{"compound": "CC(O)CO(ads) → CCO(ads) + CO(ads) on Mo(111)", "method": "RPBE//rev-vdW-DF2", "remark": "not checked against measurements", "ΔE of reaction with adsorbates at infinite separation [eV]": -0.91}
{"compound": "the reaction CH3N* → CH3* + N* on Ru(10-15)", "method": "r2SCAN+rVV10//rev-vdW-DF2", "remark": "not checked against measurements", "ΔE of reaction with adsorbates at infinite separation [eV]": -0.63}